Q: What does r2SCAN with the coupling to phonons give for PdAs₃ [Im3̄, no. 204]?
A: The Sommerfeld coefficient γ in r2SCAN, with any correction for spin-orbit coupling is 9.35 mJ/(mol K²).

Task: estimate the r2SCAN with the coupling to phonons result for RuV₈ [I4/mmm, no. 139].
Answer: Sommerfeld coefficient γ in r2SCAN, with any correction for spin-orbit coupling 53.45 mJ/(mol K²)

Q: What does Eliashberg theory (on r2SCAN's linear response, with PBEsol's spin-orbit correction) give for Pt₂Te [P6₃/mmc, no. 194]?
A: The Sommerfeld coefficient γ in r2SCAN, with any correction for spin-orbit coupling is 5.44 mJ/(mol K²), the superconducting temperature by anisotropic Eliashberg theory in r2SCAN, with any correction for spin-orbit coupling is 0.7 K, the electron-phonon coupling λ in r2SCAN, with any correction for spin-orbit coupling is 0.47, the superconducting temperature by isotropic Eliashberg theory in r2SCAN, with any correction for spin-orbit coupling is 0.6 K, the London penetration depth without defects in r2SCAN, with any correction for spin-orbit coupling is 44 nm and the coherence length without defects in r2SCAN, with any correction for spin-orbit coupling is 1066 nm.

Task: estimate the Eliashberg theory (on r2SCAN's linear response, with PBEsol's spin-orbit correction) result for Zr3C2Bi [P63/mmc].
Answer: Sommerfeld coefficient γ in r2SCAN, with any correction for spin-orbit coupling 6.23 mJ/(mol K²), superconducting temperature by anisotropic Eliashberg theory in r2SCAN, with any correction for spin-orbit coupling 0.7 K, electron-phonon coupling λ in r2SCAN, with any correction for spin-orbit coupling 0.42, superconducting temperature by isotropic Eliashberg theory in r2SCAN, with any correction for spin-orbit coupling 0.4 K, London penetration depth without defects in r2SCAN, with any correction for spin-orbit coupling 49 nm and coherence length without defects in r2SCAN, with any correction for spin-orbit coupling 1630 nm